DFT results

Task: estimate the PET-OMat-S (machine-learned potential) result for Al2AsGaIn3P3Sb2 in R3, No. 146.
Answer: C44 22.74 GPa, max. Γ phonon freq. (computed cell) 325.2 cm⁻¹, energy relative to the composition-weighted average of In4Al2P3Sb2As and Ga4Al2P3Sb2As in their R3 forms 36.64 meV/atom, Poisson's ratio (Hill) 0.286, theoretical Vickers hardness (Hv, empirical model) 3.866 GPa and speed of sound (longitudinal, polycrystalline) 4.352 km/s

Q: What does HSE06 give for Y substituting for Zr in cubic zirconium vanadate in Pa-3, No. 205 (on 1 of 4 sublattice sites)?
A: The substitutional energy is 3.14 eV.

Q: What does r2SCAN+D4 give for a neutral Li monovacancy (site 2 of 2) in AlLi2Se4Tl in I-4, No. 82 (cell size N_atoms = 32)?
A: The calculated largest energy gap near the Fermi level is 1.600 eV and the calculated HOMO-LUMO gap is 0.000 eV.

Task: estimate the optB88-vdW result for Ir3Ti4 in P-1, No. 2.
Answer: density of states within about 0.4 eV of the Fermi energy 0.870 states/eV per atom

Task: estimate the vdW-DF-cx result for a neutral Mo monovacancy (site 1 of 2) in Mo2S8TiW in Pmm2, No. 25 (cell size N_atoms = 24).
Answer: density of states within about 0.4 eV of the Fermi energy 0.622 states/eV per atom

Task: estimate the r2SCAN+D3(BJ) result for Br substituting for Se in Pt5S8Se2 in P-3m1 (1 in 6).
Answer: lattice parameter a 3.577 Å, c 26.08 Å, average distance from the dopant site to its 3 nearest neighbors 2.669 Å and atomic volume change ΔΩ/Ω0 1.145 %

Q: What does PBEsol+SOC give for RhTa(001) surface in P4/nmm, No. 129 (11.9 Å thick film)?
A: The workfunction is 3.71 eV.

Task: estimate the PET-OMAD-S (machine-learned potential) result for Al4AuSc5(110) surface in P4/mmm, No. 123 (7.1 Å thick film).
Answer: surface energy 1.39 J m⁻²

Task: estimate the r²SCAN result for Zn substituting for Pt in AlLaPt in Pnma, No. 62 (on 1 of 8 sublattice sites).
Answer: density of states within about 0.4 eV of the Fermi energy 0.568 states/eV per atom

Q: What does MS-B86bl give for Al4In2N3P3 in P1, No. 1?
A: The density of states within about 0.4 eV of the Fermi energy is 0.089 states/eV per atom.

Q: What does MS2 give for ZrNb2V3Ir2 in C2 (remark: doubtful: it includes the strain energy of another functional's geometry)?
A: The formation enthalpy is -0.39 eV atom⁻¹.

Q: What does r²SCAN give for a neutral N vacancy in NiN2S2 in C2/m (35-atom cell, from the pure elements) (remark: doubtful: it includes the strain energy of another functional's geometry)?
A: The formation energy is 2.63 eV.

Q: What does PBEsol+DMFT give for Pd3TlH in Pm-3m?
A: The long-time d-shell moment in the paramagnet (maximum over sites) is 0.014 μB and the largest instantaneous d-electron local moment is 0.676 μB.

Task: estimate the r²SCAN result for FeGeTa(010) surface in Pnma, No. 62 (5.7 Å thick film) (remark: doubtful: it includes the strain energy of another functional's geometry).
Answer: surface energy 2.48 J m⁻²

Task: estimate the r2SCAN+D3(BJ)-ATM result for Si substituting for As (next to 1 B) in As3B2In3P2 in Cm, No. 8 (on 1 of 9 sublattice sites).
Answer: substitutional energy 0.95 eV

Task: estimate the PBEsol result for SbSc2Se(001) surface in Pnma, No. 62 (6.7 Å thick film).
Answer: density of states within about 0.2 eV of the Fermi energy 1.124 states/eV per atom